Relaxed structures from a DFT study of the reaction O-H* + GeF4 → O-GeF3* + HF (first ligand exchange) on hydroxylated monoclinic HfO2(-111), with 2.3 terminal OH and 2.3 bridging OH per nm²

They can include metastable forms, forms that only their symmetry keeps from distorting, and reference structures, such as a clean host or a free molecule. Many lattices were held, and may come from another functional. Learned potentials proposed many of the starting structures, and made any amorphous part.

A slab (4 F, 1 Ge, 12 H, 36 Hf and 78 O atoms), relaxed in r2SCAN+rVV10 with the first 45 atoms held:
131
Lattice="11.8704 0 0 -4.9449 11.0328 0 0 0 27.5" pbc="T T F"
H 5.751 0.775 6.004
H 0.148 4.439 6
H 6.411 8.122 6.001
O 6.536 0.742 6.556
O 0.933 4.409 6.553
O 7.196 8.091 6.554
H 7.313 2.317 6.789
H 1.708 5.995 6.787
H -3.897 9.674 6.787
O 7.827 3.063 7.194
O 2.221 6.74 7.193
O -3.384 10.418 7.194
O 10.59 0.437 7.717
O 4.985 4.115 7.717
O -0.62 7.793 7.717
O 4.18 0.523 7.891
O -1.425 4.201 7.891
O 4.84 7.878 7.891
O 1.743 1.992 8.309
Hf 9.5 2.307 8.263
O 8.008 5.67 8.308
Hf 3.895 5.984 8.263
O 2.403 9.348 8.307
Hf -1.71 9.662 8.263
Hf 6.26 0.164 8.485
O 8.253 0.694 8.528
Hf 3.756 2.563 8.468
Hf 0.655 3.841 8.484
O 2.648 4.372 8.528
Hf -1.849 6.241 8.467
Hf 6.92 7.519 8.484
O -2.957 8.05 8.527
Hf 4.416 9.918 8.467
Hf 0.508 0.409 8.787
Hf 6.774 4.087 8.787
Hf 1.168 7.764 8.787
O 5.817 2.115 9.188
O 0.213 5.793 9.187
O 6.478 9.47 9.187
O -0.555 2.245 9.378
O 5.71 5.923 9.378
O 0.105 9.6 9.378
O 8.502 3.201 9.728
O 2.897 6.879 9.728
O -2.708 10.556 9.728
O 3.703 2.775 10.427
O -1.902 6.461 10.443
O 4.372 10.135 10.43
O 6.607 0.146 10.787
O 1.006 3.837 10.775
O 7.292 7.521 10.802
O 0.209 0.292 10.947
O 6.473 3.985 10.935
O 0.857 7.657 10.946
Hf 5.495 1.984 11.287
Hf -0.12 5.665 11.307
Hf 6.151 9.331 11.281
Hf -0.264 2.287 11.535
Hf 6.001 5.971 11.536
O 4.878 7.768 11.549
O 4.222 0.416 11.592
O -1.389 4.087 11.575
Hf 0.379 9.638 11.583
O 9.64 1.667 11.705
O 4.032 5.37 11.69
Hf 2.903 7.178 11.748
O -1.602 9.038 11.704
Hf -2.684 10.866 11.75
Hf 8.514 3.49 11.75
Hf 8.355 0.114 11.971
Hf 2.755 3.811 11.963
Hf -2.826 7.45 12.022
O 1.779 1.811 12.326
O 2.416 9.163 12.335
O 8.03 5.468 12.356
O 7.235 1.95 12.484
O 1.631 5.632 12.497
O -3.983 9.318 12.553
O 4.543 3.006 12.824
O -1.073 6.635 12.895
O 5.173 10.251 12.856
O -0.242 2.628 13.546
O 6.034 6.355 13.561
O 0.335 9.891 13.62
O 8.82 3.503 13.897
O 3.23 7.201 13.891
O -2.349 10.928 13.927
O 8.042 0.009 14.059
O 2.436 3.688 14.052
O -3.174 7.355 14.128
Hf 1.496 1.728 14.471
Hf 7.748 5.364 14.49
Hf 2.117 9.037 14.467
O 0.183 0.166 14.724
O 5.603 1.433 14.742
Hf -3.656 9.38 14.676
Hf 7.602 1.943 14.784
Hf 4.497 3.258 14.783
O 0.006 5.06 14.803
Hf 2.001 5.619 14.792
Hf 5.122 10.59 14.8
O 6.509 3.79 14.901
Hf -1.095 6.811 14.922
O 0.913 7.438 14.925
Hf -1.253 3.448 15.041
Hf 5.009 7.161 15.053
O 6.327 8.811 15.069
Hf -0.564 10.938 15.165
O 9.678 1.56 15.4
O 4.078 5.281 15.377
O -1.644 8.923 15.419
O 3.277 1.749 15.548
O 3.923 9.006 15.523
O -2.354 5.255 15.556
O 1.235 10.097 16.007
O 0.433 2.674 16.087
O 6.629 6.266 16.093
H 0.954 3.424 16.493
H 1.707 10.788 16.527
O 7.321 1.45 16.727
O 1.753 4.958 16.697
H 7.224 6.796 16.657
O -3.346 10.066 16.727
F -0.762 7.48 17.149
F -3.232 7.589 17.074
F -0.915 10.467 17.23
H 8.077 1.471 17.321
H 2.517 4.936 17.279
Ge -1.966 8.878 17.26
H -3.942 10.45 17.377
F -2.046 8.984 18.972

A slab (4 F, 1 Ge, 12 H, 36 Hf and 78 O atoms), relaxed in r2SCAN+rVV10 with the first 45 atoms held:
131
Lattice="11.8704 0 0 -4.9449 11.0328 0 0 0 27.5" pbc="T T F"
H 5.751 0.775 6.004
H 0.148 4.439 6
H 6.411 8.122 6.001
O 6.536 0.742 6.556
O 0.933 4.409 6.553
O 7.196 8.091 6.554
H 7.313 2.317 6.789
H 1.708 5.995 6.787
H -3.897 9.674 6.787
O 7.827 3.063 7.194
O 2.221 6.74 7.193
O -3.384 10.418 7.194
O 10.59 0.437 7.717
O 4.985 4.115 7.717
O -0.62 7.793 7.717
O 4.18 0.523 7.891
O -1.425 4.201 7.891
O 4.84 7.878 7.891
O 1.743 1.992 8.309
Hf 9.5 2.307 8.263
O 8.008 5.67 8.308
Hf 3.895 5.984 8.263
O 2.403 9.348 8.307
Hf -1.71 9.662 8.263
Hf 6.26 0.164 8.485
O 8.253 0.694 8.528
Hf 3.756 2.563 8.468
Hf 0.655 3.841 8.484
O 2.648 4.372 8.528
Hf -1.849 6.241 8.467
Hf 6.92 7.519 8.484
O -2.957 8.05 8.527
Hf 4.416 9.918 8.467
Hf 0.508 0.409 8.787
Hf 6.774 4.087 8.787
Hf 1.168 7.764 8.787
O 5.817 2.115 9.188
O 0.213 5.793 9.187
O 6.478 9.47 9.187
O -0.555 2.245 9.378
O 5.71 5.923 9.378
O 0.105 9.6 9.378
O 8.502 3.201 9.728
O 2.897 6.879 9.728
O -2.708 10.556 9.728
O 3.696 2.762 10.43
O -1.902 6.45 10.437
O 4.356 10.111 10.432
O 6.604 0.139 10.782
O 1.007 3.829 10.782
O 7.279 7.513 10.802
O 0.211 0.294 10.938
O 6.47 3.983 10.938
O 0.864 7.658 10.942
Hf 5.492 1.982 11.287
Hf -0.112 5.659 11.3
Hf 6.147 9.334 11.287
Hf -0.27 2.277 11.533
O 4.225 0.414 11.621
O -1.381 4.085 11.598
Hf 5.994 5.97 11.567
O 4.884 7.772 11.606
Hf 0.387 9.633 11.58
O 9.625 1.673 11.654
Hf 8.512 3.483 11.738
O 4.023 5.37 11.68
O -1.591 9.036 11.689
Hf -2.684 10.859 11.744
Hf 2.907 7.178 11.759
Hf 8.353 0.117 11.97
Hf 2.755 3.808 11.968
Hf -2.825 7.453 11.998
O 1.779 1.795 12.346
O 8.035 5.471 12.338
O 2.413 9.152 12.363
O 7.231 1.939 12.481
O 1.636 5.642 12.499
O -3.969 9.312 12.515
O 4.55 3.022 12.82
O 5.2 10.36 12.831
O -1.061 6.646 12.86
O -0.276 2.526 13.557
O 5.993 6.257 13.613
O 0.336 9.879 13.62
O 8.81 3.473 13.872
O 3.227 7.206 13.944
O -2.393 10.881 13.949
O 2.427 3.689 14.048
O -3.142 7.333 14.117
O 3.076 11.022 14.062
Hf 1.472 1.703 14.491
Hf 7.75 5.317 14.451
Hf 2.095 9.034 14.504
O 5.592 1.42 14.721
O 0.003 5.029 14.739
O 6.258 8.764 14.712
Hf -3.686 9.318 14.676
Hf 7.59 1.922 14.782
Hf 4.495 3.267 14.778
Hf 2.008 5.611 14.802
Hf 5.116 10.579 14.795
O 0.221 0.106 14.946
O 6.517 3.752 14.929
Hf -1.094 6.763 14.874
Hf -1.265 3.42 15.035
O 0.896 7.423 15.002
Hf 5.021 7.183 15.144
Hf -0.593 10.944 15.123
O 9.657 1.554 15.401
O 4.062 5.264 15.422
O -1.54 8.913 15.433
O 3.267 1.762 15.513
O 9.511 5.206 15.525
O 3.908 9.043 15.536
O 6.722 6.232 16.036
O 0.427 2.695 16.079
O 1.11 10.08 16.08
H 0.939 3.454 16.485
H 1.621 10.802 16.532
O 7.296 1.372 16.715
O 1.699 4.97 16.707
O -3.743 8.917 16.762
H 7.06 6.424 16.913
F -1.408 7.146 17.097
F -1.447 10.64 17.124
H 6.797 8.542 17.19
Ge -2.049 8.866 17.198
H 8.061 1.355 17.298
H 2.454 4.939 17.301
F 5.839 8.242 17.334
F -1.829 8.873 18.895

A slab (4 F, 1 Ge, 12 H, 36 Hf and 78 O atoms), relaxed in r2SCAN+rVV10 with the first 45 atoms held:
131
Lattice="11.8704 0 0 -4.9449 11.0328 0 0 0 27.5" pbc="T T F"
H 5.751 0.775 6.004
H 0.148 4.439 6
H 6.411 8.122 6.001
O 6.536 0.742 6.556
O 0.933 4.409 6.553
O 7.196 8.091 6.554
H 7.313 2.317 6.789
H 1.708 5.995 6.787
H -3.897 9.674 6.787
O 7.827 3.063 7.194
O 2.221 6.74 7.193
O -3.384 10.418 7.194
O 10.59 0.437 7.717
O 4.985 4.115 7.717
O -0.62 7.793 7.717
O 4.18 0.523 7.891
O -1.425 4.201 7.891
O 4.84 7.878 7.891
O 1.743 1.992 8.309
Hf 9.5 2.307 8.263
O 8.008 5.67 8.308
Hf 3.895 5.984 8.263
O 2.403 9.348 8.307
Hf -1.71 9.662 8.263
Hf 6.26 0.164 8.485
O 8.253 0.694 8.528
Hf 3.756 2.563 8.468
Hf 0.655 3.841 8.484
O 2.648 4.372 8.528
Hf -1.849 6.241 8.467
Hf 6.92 7.519 8.484
O -2.957 8.05 8.527
Hf 4.416 9.918 8.467
Hf 0.508 0.409 8.787
Hf 6.774 4.087 8.787
Hf 1.168 7.764 8.787
O 5.817 2.115 9.188
O 0.213 5.793 9.187
O 6.478 9.47 9.187
O -0.555 2.245 9.378
O 5.71 5.923 9.378
O 0.105 9.6 9.378
O 8.502 3.201 9.728
O 2.897 6.879 9.728
O -2.708 10.556 9.728
O 3.708 2.79 10.433
O -1.881 6.483 10.442
O 4.375 10.153 10.42
O 6.615 0.177 10.785
O 1.02 3.848 10.806
O 7.298 7.527 10.8
O 0.206 0.303 10.953
O 6.464 3.982 10.95
O 0.851 7.651 10.951
Hf 5.502 1.987 11.273
Hf -0.109 5.663 11.304
Hf 6.16 9.33 11.262
O 4.212 0.412 11.525
O -1.394 4.09 11.497
O 4.872 7.764 11.482
Hf -0.283 2.306 11.59
Hf 5.983 5.988 11.58
Hf 0.38 9.657 11.575
O 9.634 1.678 11.726
Hf 8.516 3.521 11.738
O 4.027 5.348 11.725
Hf 2.912 7.189 11.731
O -1.575 9.034 11.764
Hf -2.686 10.872 11.756
Hf 8.357 0.121 11.967
Hf 2.751 3.79 11.996
Hf -2.829 7.451 12.008
O 1.752 1.806 12.344
O 8.014 5.503 12.328
O 2.407 9.178 12.284
O 7.237 1.97 12.537
O -3.98 9.321 12.537
O 1.639 5.641 12.552
O 4.5 2.862 12.849
O 5.146 10.207 12.82
O -1.09 6.529 12.914
O -0.248 2.746 13.614
O 6.012 6.415 13.599
O 0.415 10.076 13.613
O 8.9 3.577 13.815
O 3.301 7.272 13.813
O -2.318 10.929 13.929
O 8.015 0.01 14.049
O 2.396 3.681 14.09
O -3.162 7.391 14.101
Hf 7.732 5.423 14.448
Hf 2.177 9.07 14.412
Hf 1.476 1.736 14.467
O 0.204 0.135 14.642
Hf 7.716 2.041 14.715
O 6.521 3.812 14.697
Hf 2.067 5.707 14.725
O 0.899 7.483 14.66
Hf -3.659 9.369 14.664
Hf 5.149 10.547 14.75
Hf 4.532 3.216 14.776
Hf -1.048 6.847 14.906
O 6.34 8.773 15.134
O 5.767 1.471 15.172
O 9.728 1.459 15.176
Hf -1.36 3.467 15.199
O 4.123 5.145 15.166
Hf 4.899 7.143 15.198
Hf -0.536 10.958 15.187
O 0.15 5.115 15.255
O -1.628 8.93 15.431
O 3.277 1.722 15.539
O -2.328 5.347 15.479
O 3.924 9.06 15.528
O 1.194 9.941 16.023
O 6.62 6.21 16.13
O 0.35 2.503 16.156
O 8.589 3.059 16.426
O 2.951 6.722 16.42
H 7.208 6.755 16.683
H 0.847 2.994 16.818
O -3.359 10.014 16.755
H 8.152 3.807 16.851
H 2.48 7.435 16.864
H 1.241 9.778 16.967
F -3.128 7.508 17.123
F -0.618 7.586 17.173
Ge -1.95 8.867 17.267
F -0.898 10.478 17.251
H -4.035 10.232 17.405
F -2.013 8.992 18.984

A slab (4 F, 1 Ge, 12 H, 36 Hf and 78 O atoms), relaxed in r2SCAN+rVV10 with the first 45 atoms held:
131
Lattice="11.8704 0 0 -4.9449 11.0328 0 0 0 27.5" pbc="T T F"
H 5.751 0.775 6.004
H 0.148 4.439 6
H 6.411 8.122 6.001
O 6.536 0.742 6.556
O 0.933 4.409 6.553
O 7.196 8.091 6.554
H 7.313 2.317 6.789
H 1.708 5.995 6.787
H -3.897 9.674 6.787
O 7.827 3.063 7.194
O 2.221 6.74 7.193
O -3.384 10.418 7.194
O 10.59 0.437 7.717
O 4.985 4.115 7.717
O -0.62 7.793 7.717
O 4.18 0.523 7.891
O -1.425 4.201 7.891
O 4.84 7.878 7.891
O 1.743 1.992 8.309
Hf 9.5 2.307 8.263
O 8.008 5.67 8.308
Hf 3.895 5.984 8.263
O 2.403 9.348 8.307
Hf -1.71 9.662 8.263
Hf 6.26 0.164 8.485
O 8.253 0.694 8.528
Hf 3.756 2.563 8.468
Hf 0.655 3.841 8.484
O 2.648 4.372 8.528
Hf -1.849 6.241 8.467
Hf 6.92 7.519 8.484
O -2.957 8.05 8.527
Hf 4.416 9.918 8.467
Hf 0.508 0.409 8.787
Hf 6.774 4.087 8.787
Hf 1.168 7.764 8.787
O 5.817 2.115 9.188
O 0.213 5.793 9.187
O 6.478 9.47 9.187
O -0.555 2.245 9.378
O 5.71 5.923 9.378
O 0.105 9.6 9.378
O 8.502 3.201 9.728
O 2.897 6.879 9.728
O -2.708 10.556 9.728
O 3.715 2.787 10.434
O -1.891 6.479 10.435
O 4.368 10.142 10.429
O 6.618 0.166 10.803
O 1.013 3.831 10.787
O 7.29 7.534 10.785
O 6.467 3.975 10.944
O 0.855 7.659 10.945
O 0.206 0.301 10.954
Hf 5.499 1.988 11.29
Hf -0.111 5.662 11.298
Hf 6.154 9.332 11.266
O 4.219 0.418 11.548
O -1.392 4.092 11.525
Hf 5.998 5.978 11.528
O 4.871 7.76 11.52
Hf -0.281 2.298 11.587
Hf 0.381 9.652 11.582
O 9.623 1.667 11.712
Hf 8.521 3.51 11.734
O 4.042 5.347 11.725
O -1.584 9.054 11.734
Hf 2.903 7.164 11.75
Hf -2.687 10.885 11.755
Hf 8.355 0.107 11.991
Hf 2.748 3.795 11.98
Hf -2.825 7.47 11.994
O 1.761 1.819 12.346
O 8.031 5.5 12.306
O 2.408 9.147 12.327
O 1.626 5.625 12.502
O -3.981 9.331 12.536
O 7.238 1.962 12.552
O 5.151 10.21 12.841
O 4.52 2.899 12.868
O -1.071 6.628 12.878
O 6.052 6.409 13.542
O -0.274 2.661 13.598
O 0.394 10.026 13.628
O 8.886 3.578 13.817
O 3.235 7.187 13.891
O -2.325 10.941 13.927
O 2.439 3.699 14.069
O -3.158 7.392 14.09
O 3.059 11.014 14.08
Hf 7.774 5.404 14.436
Hf 1.45 1.748 14.483
Hf 2.151 9.028 14.453
O 0.194 0.143 14.696
Hf 7.698 2.035 14.724
O 6.503 3.839 14.701
Hf -3.631 9.393 14.665
Hf 4.514 3.275 14.806
Hf 1.973 5.603 14.811
Hf 5.135 10.528 14.776
O -0.02 5.056 14.877
Hf -1.082 6.838 14.881
O 0.917 7.443 14.899
Hf 5.021 7.141 15.058
O 6.362 8.778 15.093
O 9.713 1.438 15.183
O 5.743 1.505 15.152
Hf -1.371 3.456 15.189
Hf -0.539 10.974 15.193
O 4.091 5.269 15.397
O -1.629 8.949 15.435
O 3.285 1.749 15.523
O -2.362 5.367 15.534
O 3.929 8.956 15.537
O 1.224 10.003 16.04
O 0.396 2.656 16.129
O 6.655 6.224 16.089
O 8.565 3.053 16.417
H 0.917 3.392 16.544
H 7.247 6.782 16.628
O 1.775 4.983 16.732
O -3.333 10.1 16.724
H 8.135 3.8 16.851
H 1.149 9.619 16.918
F -3.218 7.604 17.097
F -0.706 7.599 17.231
H 2.571 4.947 17.271
Ge -1.979 8.907 17.277
F -0.881 10.489 17.253
H -3.958 10.448 17.367
F -2.098 9.066 18.987

A slab (4 F, 1 Ge, 12 H, 36 Hf and 78 O atoms), relaxed in r2SCAN+rVV10 with the first 45 atoms held:
131
Lattice="11.8704 0 0 -4.9449 11.0328 0 0 0 27.5" pbc="T T F"
H 5.751 0.775 6.004
H 0.148 4.439 6
H 6.411 8.122 6.001
O 6.536 0.742 6.556
O 0.933 4.409 6.553
O 7.196 8.091 6.554
H 7.313 2.317 6.789
H 1.708 5.995 6.787
H -3.897 9.674 6.787
O 7.827 3.063 7.194
O 2.221 6.74 7.193
O -3.384 10.418 7.194
O 10.59 0.437 7.717
O 4.985 4.115 7.717
O -0.62 7.793 7.717
O 4.18 0.523 7.891
O -1.425 4.201 7.891
O 4.84 7.878 7.891
O 1.743 1.992 8.309
Hf 9.5 2.307 8.263
O 8.008 5.67 8.308
Hf 3.895 5.984 8.263
O 2.403 9.348 8.307
Hf -1.71 9.662 8.263
Hf 6.26 0.164 8.485
O 8.253 0.694 8.528
Hf 3.756 2.563 8.468
Hf 0.655 3.841 8.484
O 2.648 4.372 8.528
Hf -1.849 6.241 8.467
Hf 6.92 7.519 8.484
O -2.957 8.05 8.527
Hf 4.416 9.918 8.467
Hf 0.508 0.409 8.787
Hf 6.774 4.087 8.787
Hf 1.168 7.764 8.787
O 5.817 2.115 9.188
O 0.213 5.793 9.187
O 6.478 9.47 9.187
O -0.555 2.245 9.378
O 5.71 5.923 9.378
O 0.105 9.6 9.378
O 8.502 3.201 9.728
O 2.897 6.879 9.728
O -2.708 10.556 9.728
O 3.697 2.781 10.427
O 4.381 10.151 10.422
O -1.89 6.468 10.452
O 6.605 0.161 10.77
O 1.016 3.855 10.793
O 7.299 7.514 10.819
O 0.208 0.294 10.946
O 6.469 3.992 10.943
O 0.852 7.648 10.953
Hf 5.498 1.985 11.272
Hf -0.116 5.664 11.31
Hf 6.156 9.33 11.278
Hf -0.265 2.294 11.536
O -1.392 4.085 11.532
O 4.877 7.77 11.504
O 4.215 0.41 11.565
Hf 5.984 5.981 11.591
Hf 0.378 9.646 11.571
O 9.654 1.679 11.73
O 4.015 5.369 11.697
Hf 2.911 7.2 11.73
O -1.593 9.016 11.734
Hf 8.51 3.505 11.756
Hf -2.683 10.853 11.751
Hf 8.357 0.129 11.95
Hf 2.756 3.806 11.985
Hf -2.832 7.431 12.035
O 1.771 1.796 12.324
O 2.416 9.194 12.289
O 8.014 5.473 12.374
O 7.234 1.961 12.474
O 1.638 5.648 12.557
O -3.984 9.31 12.551
O 4.523 2.967 12.811
O 5.166 10.245 12.838
O -1.088 6.524 12.941
O -0.2 2.744 13.553
O 5.998 6.366 13.616
O 0.356 9.94 13.598
O 3.289 7.282 13.812
O 8.842 3.515 13.893
O -2.339 10.912 13.929
O 8.054 0.038 14.032
O 2.395 3.671 14.079
O -3.179 7.36 14.136
Hf 2.143 9.08 14.42
Hf 1.522 1.713 14.453
Hf 7.705 5.39 14.502
O 0.19 0.164 14.664
Hf 2.093 5.725 14.721
O 0.894 7.484 14.733
Hf -3.684 9.357 14.673
O 5.631 1.398 14.761
Hf 7.623 1.955 14.781
Hf 4.511 3.205 14.759
Hf 5.134 10.612 14.776
O 6.526 3.77 14.909
Hf -1.063 6.823 14.949
Hf -1.235 3.472 15.057
O 4.109 5.154 15.149
O 6.302 8.813 15.107
O 0.171 5.104 15.225
Hf 4.884 7.17 15.205
Hf -0.556 10.92 15.163
O 9.705 1.603 15.393
O -1.643 8.902 15.424
O -2.327 5.255 15.515
O 3.918 9.109 15.512
O 3.273 1.719 15.56
O 1.23 10.046 16.014
O 0.396 2.522 16.122
O 6.595 6.265 16.133
O 2.992 6.764 16.415
H 1.714 10.747 16.511
O 7.363 1.398 16.714
H 0.907 3.057 16.738
H 7.184 6.769 16.721
O -3.382 9.984 16.751
H 2.528 7.488 16.854
F -3.135 7.491 17.104
F -0.655 7.519 17.148
F -0.94 10.461 17.228
H 8.134 1.411 17.288
Ge -1.95 8.851 17.265
H -4.033 10.243 17.41
F -2.018 8.955 18.979

A slab (4 F, 1 Ge, 12 H, 36 Hf and 78 O atoms), relaxed in r2SCAN+rVV10 with the first 45 atoms held:
131
Lattice="11.8704 0 0 -4.9449 11.0328 0 0 0 27.5" pbc="T T F"
H 5.751 0.775 6.004
H 0.148 4.439 6
H 6.411 8.122 6.001
O 6.536 0.742 6.556
O 0.933 4.409 6.553
O 7.196 8.091 6.554
H 7.313 2.317 6.789
H 1.708 5.995 6.787
H -3.897 9.674 6.787
O 7.827 3.063 7.194
O 2.221 6.74 7.193
O -3.384 10.418 7.194
O 10.59 0.437 7.717
O 4.985 4.115 7.717
O -0.62 7.793 7.717
O 4.18 0.523 7.891
O -1.425 4.201 7.891
O 4.84 7.878 7.891
O 1.743 1.992 8.309
Hf 9.5 2.307 8.263
O 8.008 5.67 8.308
Hf 3.895 5.984 8.263
O 2.403 9.348 8.307
Hf -1.71 9.662 8.263
Hf 6.26 0.164 8.485
O 8.253 0.694 8.528
Hf 3.756 2.563 8.468
Hf 0.655 3.841 8.484
O 2.648 4.372 8.528
Hf -1.849 6.241 8.467
Hf 6.92 7.519 8.484
O -2.957 8.05 8.527
Hf 4.416 9.918 8.467
Hf 0.508 0.409 8.787
Hf 6.774 4.087 8.787
Hf 1.168 7.764 8.787
O 5.817 2.116 9.188
O 0.213 5.793 9.187
O 6.478 9.47 9.187
O -0.556 2.245 9.378
O 5.71 5.923 9.378
O 0.104 9.6 9.378
O 8.502 3.201 9.728
O 2.897 6.879 9.728
O -2.708 10.556 9.728
O 3.694 2.778 10.436
O -1.904 6.438 10.433
O 4.365 10.117 10.433
O 6.607 0.136 10.785
O 1.016 3.826 10.79
O 7.269 7.525 10.785
O 0.217 0.297 10.944
O 6.465 3.982 10.94
O 0.864 7.649 10.936
Hf 5.481 1.991 11.303
Hf -0.103 5.649 11.294
Hf 6.146 9.335 11.289
Hf -0.264 2.285 11.544
Hf 0.384 9.627 11.54
O 4.221 0.406 11.594
O -1.374 4.091 11.61
Hf 5.996 5.965 11.564
O 4.872 7.779 11.611
O 9.632 1.682 11.668
Hf 8.509 3.502 11.749
O 4.028 5.362 11.706
O -1.605 9.038 11.666
Hf -2.691 10.864 11.744
Hf 2.903 7.161 11.757
Hf 8.36 0.126 11.962
Hf 2.772 3.789 12.016
Hf -2.851 7.457 11.969
O 8.03 5.481 12.332
O 1.773 1.807 12.371
O 2.421 9.136 12.361
O 7.246 1.951 12.468
O 1.634 5.623 12.51
O -3.983 9.304 12.549
O -1.063 6.692 12.832
O 5.228 10.363 12.846
O 4.519 2.958 12.853
O -0.278 2.523 13.579
O 6.01 6.318 13.572
O 0.341 9.86 13.575
O 8.836 3.53 13.896
O -2.406 10.87 13.889
O 8.017 0.01 14.027
O 3.187 7.176 13.977
O 2.471 3.681 14.144
O -3.181 7.337 14.077
Hf 1.463 1.691 14.52
Hf 7.688 5.356 14.493
Hf 2.099 9.052 14.496
O 5.586 1.352 14.721
Hf 7.59 1.923 14.75
O 6.505 3.73 14.717
O -0.029 5.078 14.675
Hf -3.602 9.296 14.701
Hf -1.133 6.88 14.795
Hf 5.152 10.635 14.799
Hf 4.498 3.131 14.883
Hf 1.936 5.611 14.854
O 6.292 8.794 14.863
O 0.281 0.088 15.046
Hf -1.27 3.482 15.031
O 0.867 7.458 15.006
Hf 4.98 7.285 15.061
Hf -0.613 10.812 15.056
O 9.667 1.584 15.382
O 4.127 5.24 15.543
O -1.631 8.937 15.454
O 3.906 9.138 15.473
O 3.241 1.584 15.578
O -2.351 5.346 15.561
O 0.415 2.732 16.082
O 6.523 6.103 16.083
O 1.073 10.069 16.084
H 0.917 3.489 16.505
H 1.593 10.832 16.477
O 7.31 1.299 16.658
O 1.61 5.028 16.722
H 7.418 7.557 16.769
O 7.976 8.379 16.769
F 5.234 3.467 16.916
F 4.612 7.166 17.137
Ge 5.167 5.311 17.192
H 8.048 1.298 17.273
H -3.097 8.194 17.28
H 2.311 5.041 17.401
F 3.759 5.061 18.233
F 6.275 5.328 18.523

A slab (3 F, 1 Ge, 11 H, 36 Hf and 78 O atoms), relaxed in r2SCAN+rVV10 with the first 45 atoms held:
129
Lattice="11.8704 0 0 -4.9449 11.0328 0 0 0 27.5" pbc="T T F"
H 5.751 0.775 6.004
H 0.148 4.439 6
H 6.411 8.122 6.001
O 6.536 0.742 6.556
O 0.933 4.409 6.553
O 7.196 8.091 6.554
H 7.313 2.317 6.789
H 1.708 5.995 6.787
H -3.897 9.674 6.787
O 7.827 3.063 7.194
O 2.221 6.74 7.193
O -3.384 10.418 7.194
O 10.59 0.437 7.717
O 4.985 4.115 7.717
O -0.62 7.793 7.717
O 4.18 0.523 7.891
O -1.425 4.201 7.891
O 4.84 7.878 7.891
O 1.743 1.992 8.309
Hf 9.5 2.307 8.263
O 8.008 5.67 8.308
Hf 3.895 5.984 8.263
O 2.403 9.348 8.307
Hf -1.71 9.662 8.263
Hf 6.26 0.164 8.485
O 8.253 0.694 8.528
Hf 3.756 2.563 8.468
Hf 0.655 3.841 8.484
O 2.648 4.372 8.528
Hf -1.849 6.241 8.467
Hf 6.92 7.519 8.484
O -2.957 8.05 8.527
Hf 4.416 9.918 8.467
Hf 0.508 0.409 8.787
Hf 6.774 4.087 8.787
Hf 1.168 7.764 8.787
O 5.817 2.115 9.188
O 0.213 5.793 9.187
O 6.478 9.47 9.187
O -0.555 2.245 9.378
O 5.71 5.923 9.378
O 0.105 9.6 9.378
O 8.502 3.201 9.728
O 2.897 6.879 9.728
O -2.708 10.556 9.728
O 3.698 2.77 10.432
O -1.909 6.448 10.435
O 4.363 10.124 10.435
O 6.606 0.146 10.784
O 1.008 3.822 10.782
O 7.282 7.511 10.794
O 0.212 0.292 10.943
O 6.474 3.982 10.937
O 0.863 7.661 10.941
Hf 5.49 1.982 11.289
Hf -0.115 5.656 11.294
Hf 6.15 9.333 11.291
Hf -0.267 2.275 11.536
Hf 5.998 5.965 11.541
O 4.22 0.415 11.616
O -1.379 4.081 11.604
O 4.883 7.773 11.597
Hf 0.389 9.639 11.576
O 9.628 1.673 11.669
Hf 8.513 3.486 11.748
O 4.023 5.372 11.68
O -1.59 9.034 11.695
Hf 2.9 7.181 11.75
Hf -2.689 10.846 11.752
Hf 8.355 0.117 11.98
Hf 2.754 3.81 11.977
Hf -2.833 7.455 12.005
O 1.782 1.79 12.352
O 8.036 5.47 12.36
O 2.421 9.162 12.353
O 7.231 1.943 12.489
O 1.631 5.638 12.488
O -3.977 9.302 12.53
O 4.55 3.023 12.826
O -1.067 6.641 12.845
O 5.203 10.34 12.852
O -0.272 2.523 13.565
O 6.008 6.272 13.571
O 0.364 9.912 13.607
O 8.805 3.481 13.887
O 3.206 7.218 13.911
O -2.392 10.874 13.961
O 2.413 3.687 14.066
O -3.143 7.341 14.129
O 3.092 11.029 14.079
Hf 1.483 1.695 14.488
Hf 7.736 5.349 14.49
Hf 2.101 9.047 14.499
O 5.609 1.435 14.736
Hf -3.677 9.313 14.747
Hf 7.599 1.935 14.8
Hf 4.498 3.266 14.785
O 0.006 5.029 14.756
Hf 2.01 5.622 14.811
O 6.263 8.769 14.815
Hf 5.127 10.578 14.814
Hf -1.087 6.772 14.851
O 0.9 7.432 14.948
O 0.228 0.109 14.969
Hf -1.27 3.427 15.029
O 6.521 3.788 14.978
Hf 4.99 7.151 15.042
Hf -0.581 10.95 15.118
O 4.087 5.257 15.339
O 9.67 1.562 15.418
O -1.45 8.902 15.401
O 3.271 1.76 15.51
O 9.511 5.222 15.525
O 3.919 9.02 15.556
O 0.437 2.698 16.095
O 6.693 6.381 16.094
O 1.125 10.08 16.08
H 0.973 3.393 16.53
H 1.634 10.797 16.538
H 7.219 7.055 16.565
O 7.312 1.372 16.726
O 1.828 5.269 16.772
O -3.623 8.813 16.764
F -1.234 7.112 17.062
F -1.424 10.645 17.094
Ge -1.939 8.831 17.176
H 8.07 1.371 17.317
H 1.097 5.601 17.303
F -1.595 8.84 18.852
